DFT results

Crystal; Space group; Case; Functional; Remark; Result
amorphous InGaZnO4; -; "O atom (bonded to 2 In and 1 Ga; 2.73 Å from the defect) at interstitial H (charge +1; as a hydroxyl; nearest metals In at 2.4 Å, Zn at 2.5 Å, Zn at 2.6 Å, In at 2.6 Å and Ga at 2.7 Å)"; r2SCAN meta-GGA; "such values missed their lab check; a learned potential made the glass"; "C_Q(¹⁷O) 3.26 MHz; electric field gradient asymmetry parameter 0.56"
hydrogenated amorphous silicon nitride (a-SiN:H, 20 at.% H, Si44N62H26 supercell); -; reaction Si-N + CH3OH → Si-OCH3 + H-N of one molecule with one Si-N bond, at one 1.79 Å bond picked for a low transition state, with the attacked Si bonded to 1 H and 3 N, and the leaving N to 1 H and 2 Si at angles of 119° and 126° to the bond; rev-vdW-DF2 on r2SCAN+rVV10 geometries; "not checked against measurements; the glass is a bond-switching model; includes a lasting rearrangement of the glass"; reactant complex energy with respect to the isolated molecule and the empty glass -0.13 eV
amorphous oxide with a metal composition of In:Ga:Zn = 1:4:1; -; "O atom (bonded to 3 Ga; 2.98 Å from the defect) at an O vacancy (charge 0; the missing O was bonded to 1 In and 2 Ga; nearest metals In at 1.1 Å, Ga at 1.5 Å, Ga at 3.2 Å, Ga at 3.3 Å and Ga at 3.4 Å)"; LAK on r2SCAN geometries; "such values missed their lab check; a learned potential made the glass; includes a lasting rearrangement of the glass"; C_Q(¹⁷O) 6.22 MHz
gaseous AlH3(py); -; name: trihydrido(pyridine)aluminium; ωB97M-V//ωB97X-D3(BJ); not checked against measurements; "vertical IP 9.47 eV; adiabatic ionization energy (AIE) 8.33 eV; vertical electron affinity 0.38 eV; EA (adiabatic) 0.82 eV; anion vertical electron detachment energy (VEDE) 1.08 eV"
gaseous SrCl2⁺; -; doublet, cation of: strontium dichloride; ωB97X-D3(BJ); -; "distance from the strontium centre to a ligand chlorine atom 2.628 Å; Cl–Sr–Cl valence angle 60 deg"
amorphous oxide with a metal composition of In:Ga:Zn = 2:1:2; -; O atom (neighbours Zn at 1.96 Å (which has 4 O), Zn at 2.06 Å (5 O), In at 2.11 Å (4 O), In at 2.17 Å (6 O)), defect-free quenched configuration #1, spectral broadening 1 eV, measured ZnO peak used as the energy calibration standard; r2SCAN with half a core hole; "such values missed their lab check; a learned potential made the glass"; "E_onset (O K-edge, σ = 0.25 Mb) 531.95 eV; O K-edge XAS centroid (528–548 eV) 538.35 eV; oxygen K-edge absorption peak energy (1st of 3 peaks) 535.4 eV; position of the 2nd of 3 oxygen K-edge absorption peaks 536.9 eV; O K-edge XANES peak position (peak 3 of 3) 539.8 eV"
gaseous AlCl3(thf); -; name: trichloro(tetrahydrofuran)aluminium; ωB97M-V//ωB97X-D3(BJ); not checked against measurements; "vertical IP 10.74 eV; adiabatic ionization energy (AIE) 9.94 eV"
amorphous oxide with a metal composition of In:Ga:Zn = 4:1:1; -; "In atom (with a share of the trapped electrons; neighbours O at 2.07, 2.10 and 2.19 Å; nearest metal In at 2.98 Å; 1.69 Å from the defect) at an O vacancy (charge 0; the missing O was bonded to 4 In; nearest metals In at 1.7 Å, In at 1.9 Å, In at 2.4 Å, In at 2.7 Å and In at 3.5 Å)"; HSE06 ΔSCF on r2SCAN geometries; "not checked against measurements; a learned potential made the glass"; In 3d chemical shift in binding energy, referenced to the average of all In sites in the defect-free film 0.03 eV
Si3≡Si• dangling bond near the Si2N2O/Si(001) interface; -; 1.0 Å into the Si from interface 2, total charge 0, reaction: Si• + HF → Si-F + H; LC-ωPBE; "one path at one site in one model; a route with other bond changes is lower; the released atom ends up bonded, not free; an end point may not be fully relaxed; not checked against measurements"; "forward reaction barrier 1.19 eV; activation energy for the reverse reaction, Ea,r 1.77 eV"
CHCHC(O)CHCCHC* + O* → CCHC(O)CHCCHC* + OH* on Ru(0001); -; -; rev-vdW-DF2; this method missed its lab check; activation energy relative to the separately adsorbed reactants 1.44 eV
bare W(110); -; "isopropoxodimethylaluminium adsorbed on a full inhibitor layer of acetic acid (bound by AcOH → C2H3O2* + ½ H2; 7.4 per nm²), less one molecule per cell,, 1.48 nm² cell"; r2SCAN+rVV10; "a better pose may have been missed; the adsorbed precursor has a lower state, perhaps behind a barrier"; "minimum Al(molecule)–H(inhibitor) distance 2.75 Å; z-position of the precursor Al relative to the top heavy atom of the undisturbed layer 3.1 Å; net Bader charge on the adsorbed molecule 0.00 e"
HCl adsorbed on hydroxylated hexagonal La2O3(0001) with 10.0 OH per nm²; -; 0.83 intact molecules per nm²; r2SCAN+rVV10; "not checked against measurements; one of several forms of this termination; the surface is metastable, as it has a lower form; at best metastable, as a reacted form is lower in r2SCAN+rVV10"; Ead (negative values indicate attraction to the surface) -0.19 eV
cubic Al3Sc; Pm-3m, #221; interstitial B atom, most favorable position, B surrounded by 4 Al and 2 Sc atoms, supplied by B2H6 decomposition with H2 evolution; RPBE on rescaled r2SCAN geometries; not checked against measurements; "solution energy without ZPE correction 1.57 eV; ΔE_sol (with r2SCAN ZPE correction) 1.26 eV"
4H-SiC; -; pair made of substitutional B on the C site and substitutional O on the C site, 4H polytype, charge -1, on the C site with 4 Si at 1.89 Å, atom: O with 2 Si at 1.67 Å, part of the defect; r2SCAN ΔSCF; such values missed their lab check; "O 1s core-level shift with respect to O_C in the +2 charge state -3.23 eV; initial-state contribution to the O 1s core-level shift relative to substitutional O on the C site in charge state +2 -3.80 eV; final-state component of the O 1s CLS (vs. O_C with q = +2) 0.57 eV"
dissociation step *CH3N(CH)CH → *CH3NCH + *CH on the (111) facet of Ni; -; -; rev-vdW-DF2; this method missed its lab check; forward activation barrier from the adsorbed reactant 0.61 eV
gaseous MgMe2⁺; -; doublet, cation of: dimethylmagnesium; ωB97X-D3(BJ); -; "stockholder (Hirshfeld) charge on Mg 0.80 e; least positive Hirshfeld charge on one methyl ligand 0.04 e; most positive methyl ligand charge (Hirshfeld) 0.16 e; spin population (Hirshfeld) of the magnesium atom 0.00; minimum Hirshfeld spin population of an individual coordinated methyl group 0.40; max Hirshfeld ρ_spin on one CH₃ ligand 0.60"